r2SCAN+U gives VO2 (Pca21) a C44 of 156 GPa, a C55 of 98.9 GPa and a C66 of 80.9 GPa.